Computed values

At the r2SCAN on HSE06 geometries level, a complex of a C substitutional on O and a Sr substitutional on Hf in monoclinic hafnium oxide (charge -1, spin 1/2, on the O site with 3 Hf at a mean 2.08 Å, about C1 symmetry, nucleus: O with 3 Hf at 2.04 to 2.15 Å, 2.71 Å from the atom with the most spin) shows a Voronoi spin population of the atom of 0.035 electrons.